Computed values

formula  system  method  remark  integrated IR absorption intensity per cell, polarised along the surface normal [km/mol]
hydroxylated (101) face of α-cristobalite SiO2 with 4.9 OH nm⁻² present as single silanols  band of the In-O stretch of OH bonded to In (one mode per cell) at the reacting site after the step In-O-H* + HfCl4 → In-O-HfCl3* + HCl (earlier: InMe3 binds at O-H and loses Me as CH4, then H2O replaces the grafted group's Me with OH, releasing CH4 (twice)), supercell cross-section 1.6 nm²  DFT-PBEsol  not checked against measurements; another conformer than in r2SCAN+rVV10; the product may have lower forms  0.7